First-principles data

When PBr2 (P-1) is calculated with rev-vdW-DF2, the volume is 31 Å³ per atom.